formula, space group, theory, result
ordered In0.5Al0.5Sb0.25As0.75, Cm, r2SCAN meta-GGA, mean distance from Al to its 4 nearest neighbours 2.522 Å
ordered In0.625Al0.375N, Cm, r2SCAN meta-GGA, mean distance from Al to its 4 nearest neighbours 1.933 Å
Ag2CdZn3AlGaS8, P1, r2SCAN meta-GGA, mean distance from Al to its 4 nearest neighbours 2.262 Å
AlIn3P2AsSb, P1, HSE06 hybrid DFT, mean distance from Al to its 4 nearest neighbours 2.479 Å
ordered In0.5Al0.25Ga0.25Sb0.25As0.75, Cm, r2SCAN meta-GGA, mean distance from Al to its 4 nearest neighbours 2.543 Å; mean distance from Ga to its 4 nearest neighbours 2.507 Å
K2AlGaS4, C2, r2SCAN meta-GGA, mean distance from Al to its 4 nearest neighbours 2.263 Å; mean distance from Ga to its 4 nearest neighbours 2.286 Å
ordered In0.625Al0.125Ga0.25N, Cm, r2SCAN meta-GGA, mean distance from Al to its 4 nearest neighbours 1.940 Å; mean distance from Ga to its 4 nearest neighbours 1.983 Å
ordered BaAu2Al0.5Ga0.5Ge, C222, r2SCAN meta-GGA, mean distance from Al to its 4 nearest neighbours 2.594 Å